Simulation summary

compound & symmetry & theory & result & lab value \\
\hline
Mo5P6 & P-62m & DFT (r2SCAN) & ρ$_{calc}$ 6.52 g/cm³; energy above the lowest-energy combination of other phases 140 meV/atom; E$_{coh}$ 4.93 eV/atom; N(E$_F$) 0.31 per eV per atom & - \\
SnAlF$_7$ & #74 & DFT (r2SCAN) & ρ$_{calc}$ 3.63 g/cm³; energy above the lowest-energy combination of other phases 22 meV/atom; E$_{coh}$ 4.60 eV/atom & - \\
pyrochlore-type TiPbO$_3$ & - & hybrid DFT (HSE06) & ρ$_{calc}$ 7.56 g/cm³; energy above the lowest-energy combination of other phases 224 meV/atom & TiPbO3 (P4mm): density = 7.78 g/cm³ (ceramic) \\
Ba$_3$V$_6$O$_{19}$ & #1 & DFT (r2SCAN) & ρ$_{calc}$ 3.96 g/cm³; energy above the lowest-energy combination of other phases 34 meV/atom; E$_{coh}$ 5.86 eV/atom & - \\